First-principles data

- TiCoCuZn (F-43m): DFT (LDA) heat of formation -0.2 eV per atom
- YCuGa (C2/m): DFT (PBEsol) heat of formation -0.5 eV per atom